Computed values

We ran PBE on the (010) surface of Nb2O5 (Pmmn) (12.9 Å film) and found that its calculated band gap is 1.05 eV. In the lab, bulk Nb2O5 (phase not stated) shows a band gap of 3.41 eV.
When TiTaCoAl3 (Amm2) is calculated with LDA (remark: doubtful: it includes the strain energy of another functional's geometry), the formation energy is -0.33 eV/atom.
We ran PBEsol on a neutral Sc vacancy in ScIn3N4 (Pm-3m) (32-atom cell) and found that its mean outward shift of the defect site's first shell of neighbours is 0.156 Å and its largest shift of a host atom is 0.156 Å.
When Sb substituting for Nb in Hf2Ti2NbN5 (R3m) (1 in 4) is calculated with PBEsol, the substitution energy is 6.14 eV.
When the (11-20) surface of rhombohedral Bi (R-3m) (9.2 Å film) is calculated with PBE (remark: doubtful), the density of states within about 0.2 eV of the Fermi level is 0.241 states/eV per atom.
When a 2D form of In2AlGaSe2Te2 (Pm) (1-layer slab) is calculated with PBE+D3(BJ) (remark: doubtful), the ionization energy is 5.66 eV.
We ran SevenNet-l3i5+D3(BJ) (machine-learned potential) on Ca2HfSnO6 (P21/c) and found that its bulk modulus is 161 GPa.
We ran LDA on a 2D form of NiSO (R3m) (1-layer slab) (remark: doubtful) and found that its ionization energy is 5.31 eV.